We ran PBEsol on cadmium cyanamide (CdCN2) (space group R-3m) (-1.5% isotropic strain within the (11-20) plane) and found that its energy relative to the unstrained cell is 3.623 meV/atom and its mean in-plane stress, positive in tension is -2.851 GPa. When Au4H4SeS3 (space group Cm) (-1.6% biaxial strain in the (100) plane) is calculated with rVV10, the energy relative to the unstrained cell is 0.580 meV/atom and the mean in-plane stress, positive in tension is -0.301 GPa. We ran HSE06 on ordered Mg0.5Zn0.5PbAs2 (space group I-4) (ε_[100] = +1.2%, uniaxial) and found that its energy relative to the unstrained cell is 0.721 meV/atom and its uniaxial stress, positive in tension is 0.633 GPa. We ran GFN1-xTB (tight binding) on B1 lead selenide (+2.25% shear deformation between [110] and [001]) and found that its energy relative to the unstrained cell is 0.709 meV/atom and its shear stress is 0.370 GPa. We ran r2SCAN on K2ZnGeCl6 (space group R3) (-1.5% isotropic strain within the (10-10) plane) and found that its energy relative to the unstrained cell is 0.334 meV/atom and its mean in-plane stress, positive in tension is -0.105 GPa. We ran PET-OMAD-S (machine-learned potential) on Ti7MnGe4 (space group C2/m) (-0.8% isotropic strain within the (001) plane) and found that its energy relative to the unstrained cell is 2.069 meV/atom and its mean in-plane stress, positive in tension is -2.746 GPa. When cadmium diarsenide (CdAs2) (space group I4_122) (-2.25% [110] uniaxial strain, lateral dimensions fixed) is calculated with PBEsol, the energy relative to the unstrained cell is 3.091 meV/atom and the uniaxial stress, positive in tension is -1.830 GPa. When SrZn2F6 (space group C2/m) (-1.2% biaxial strain in the (001) plane) is calculated with r2SCAN, the energy relative to the unstrained cell is 1.236 meV/atom and the mean in-plane stress, positive in tension is -1.133 GPa. When CsRbOsO2F4 (space group Cm) (+1.5% isotropic strain within the (001) plane) is calculated with SevenNet-l3i5 (machine-learned potential), the energy relative to the unstrained cell is 0.932 meV/atom and the mean in-plane stress, positive in tension is 0.519 GPa. We ran r2SCAN on Sn3InO (space group Pm-3m) (-2% isotropic strain within the (001) plane) (remark: doubtful) and found that its energy relative to the unstrained cell is 6.822 meV/atom. When thortveitite-type indium disilicate (-2.4% [010] uniaxial strain, lateral dimensions fixed) is calculated with r2SCAN, the energy relative to the unstrained cell is 5.188 meV/atom and the uniaxial stress, positive in tension is -5.819 GPa. When RuO2 (space group P42/mnm) (-1.5% biaxial strain in the (110) plane) is calculated with GFN1-xTB (tight binding), the energy relative to the unstrained cell is 5.232 meV/atom and the mean in-plane stress, positive in tension is -5.399 GPa. When AlNbO4 (space group P2/c) (-2% biaxial strain in the (100) plane) is calculated with PET-MAD-S 1.6+D3(BJ) (machine-learned potential), the energy relative to the unstrained cell is 8.142 meV/atom and the mean in-plane stress, positive in tension is -6.413 GPa. When Zn4InGaO7 (space group P6_3/mmc) (biaxially strained by -3.6% in the (11-20) plane, cell otherwise fixed) is calculated with SevenNet-0 (machine-learned potential), the energy relative to the unstrained cell is 34.36 meV/atom and the mean in-plane stress, positive in tension is -13.28 GPa. When CsLiGeF6 (space group P312) (-1.5% biaxial strain in the (0001) plane) is calculated with r2SCAN+rVV10, the energy relative to the unstrained cell is 1.340 meV/atom and the mean in-plane stress, positive in tension is -0.906 GPa. When ordered In0.5Al0.5P0.5Sb0.5 (space group Pmm2) (biaxially strained by -3% in the (001) plane, cell otherwise fixed) is calculated with SevenNet-l3i5+D3(BJ) (machine-learned potential), the energy relative to the unstrained cell is 21.20 meV/atom and the mean in-plane stress, positive in tension is -4.394 GPa.